Compound & Space group & System & measured & Theory & Remark & Result \\
\hline
Na$_4$Ga$_4$SSe$_7$ & P3m1 & - & - & DFT (r2SCAN) & - & mean density of states in a window of roughly ±0.4 eV centred on E$_F$ 0.814 states/eV per atom \\
SnSe & - & sheet & - & HSE03 & - & CBM depth below vacuum 3.3 eV \\
SnZrHfBa3O9 & Amm2 & - & - & TPSS & - & calculated direct band gap 3.996 eV \\
vanadium nitride VN & P6$_3$mc & - & - & optB88-vdW & - & DOS at the Fermi level 0.497 states/eV per atom; Fermi-surface average of v$_F$ 2.166 10⁵ m/s \\
PtNiAl2 & Pmn21 & - & - & DFT (PBE) & - & mean density of states in a window of roughly ±0.2 eV centred on E$_F$ 0.354 states/eV per atom \\
TlBr & Pm-3m & on the lattice of TlCl & unstrained TlBr (CsCl structure, Pm-3m): smallest direct gap = 3.02 eV (4.2 K, X6+ to X6-) & DFT (r2SCAN) & - & calculated direct band gap 1.986 eV \\
GeSiC2 & P-6m2 & at 8 GPa & - & PBE+D2 & - & cell volume per atom 13 Å³/atom \\
sodium bismuth sulfide NaBiS$_2$ & R-3m & -1% (0001) biaxial strain & - & DFT (PBE) & - & length of lattice vector a 4.028 angstrom; unit-cell edge length c 20.60 angstrom; volumetric mass density 5.095 g/cm^3; mean NN distance 2.868 angstrom; shortest Na–X distance (X in the first shell) 2.939 angstrom; maximum distance from Na to its first-shell neighbors 2.939 angstrom \\
cadmium gold antimonide CdAuSb & P4/nmm & - & - & vdW-DF-cx & - & calculated bandgap energy 0.0 eV \\
ordered Si$_{0.5}$Ge$_{0.5}$ & Pmma & +2% (010) biaxial strain & - & MACE-MPA-0 (machine-learned potential) & - & cell volume per atom 22 Å³/atom \\
PbAl2HfO6 & Imm2 & - & - & DFT (PBE) & - & length of lattice vector a 5.449 angstrom; cell length b 7.524 angstrom; unit-cell edge length c 5.286 angstrom; volumetric mass density 8.209 g/cm^3; mean NN distance 1.980 angstrom \\
ordered Cd$_{0.5}$Zn$_{0.5}$S & P3m1 & - & - & hybrid DFT (HSE06) & - & calculated bandgap energy 2.6 eV \\
Sn$_2$CO$_6$ & C222 & - & - & MACE-MPA-0 (machine-learned potential) & doubtful: it relaxed to a cell whose proportions differ from the given one's by over 8%; without LO-TO splitting & top zone-centre optical mode 943 1/cm \\
WMo2 & C2/m & +1.8% shear strain between [010] and [001] & - & DFT (PBEsol) & - & mean density of states in a window of roughly ±0.2 eV centred on E$_F$ 0.546 states/eV per atom; strain-induced change in total energy 2.496 meV per atom; shearing stress 2.775 GPa \\
ordered InTe$_{0.5}$Se$_{0.5}$ & R3m & - & - & PBE+D3(BJ) & - & length of lattice vector a 4.171 angstrom; unit-cell edge length c 25.30 angstrom; volumetric mass density 5.701 g/cm^3; mean NN distance 2.747 angstrom \\
scandium indium nitride Sc$_6$InN$_7$ & R-3m & -1.5% (0001) biaxial strain & - & MACE-MPA-0 (machine-learned potential) & - & cell volume per atom 11 Å³/atom \\
Mn4HgO8 & C2/m & - & - & DFT (PBE) & - & largest single-site spin moment (m$_{max}$) 2.715 μ_B \\
lithium nickel zirconium oxide Li$_2$NiZrO$_4$ & C2/m & uniaxially strained by -2.4% along [010] & - & DFT (r2SCAN) & - & largest single-site spin moment (m$_{max}$) 1.605 μ_B \\
BaCaSi4 & P2/m & +1% uniaxial strain along [010] & - & PET-OMAD-S (machine-learned potential) & - & strain-induced change in total energy 0.433 meV per atom; uniaxial stress (+ tensile, − compressive) 0.585 GPa \\
BiIn$_3$Se$_2$Te$_4$ & - & isolated sheet & - & DFT (PBE) & - & mean NN distance 2.846 angstrom; distance between the outermost atomic planes 7.248 angstrom; length of lattice vector a 4.253 angstrom; cell length b 7.466 angstrom; average nearest-neighbor distance at the 6-coordinate In site 3.011 angstrom \\
tantalum germanide Ta$_5$Ge$_3$ & I4/mcm & - & - & DFT (PBE) & - & cell volume per atom 17 Å³/atom \\
CrFe3Ge8 & C222 & - & - & optB88-vdW & - & net magnetic moment μ 0.3 μB/atom \\
IrNiSi4 & R-3m & at 2.5 GPa & - & MACE-MPA-0 (machine-learned potential) & - & cell volume per atom 14 Å³/atom \\
cobalt platinum silicide Co$_3$PtSi$_8$ & C2/m & - & - & DFT (PBEsol) & - & calculated bandgap energy 0.0 eV \\